At the r²SCAN level, Pd2YSi (space group Pnma, orthorhombic) shows a heat of formation of -1.0 eV per atom.
According to PET-MAD-S 1.6 (machine-learned potential), ordered Ga0.2Al0.8Sb (space group I-4m2, tetragonal) has a heat of formation of -0.3 eV per atom.
At the GGA-PBEsol level, ordered Mg0.4Zn0.6Se (space group I-4m2, tetragonal) shows a heat of formation of -0.9 eV per atom.
According to HSE, Pd2Pt4Nb (space group C2/m, monoclinic) (remark: doubtful: it includes the strain energy of another functional's geometry) has a heat of formation of -0.5 eV per atom.
According to r²SCAN, InGaAl10N10As2 (space group P1) has a heat of formation of -1.1 eV per atom.
At the r²SCAN level, Ag2Pt (space group P2/m, monoclinic) shows a heat of formation of 0.0 eV per atom.
According to SevenNet-0 (machine-learned potential), AlTaZrC (space group Imm2, orthorhombic) has a heat of formation of -0.6 eV per atom.
At the BEEF-vdW level, Ti7Rh (space group Immm) (remark: doubtful: it includes the strain energy of another functional's geometry) shows a heat of formation of -0.2 eV per atom.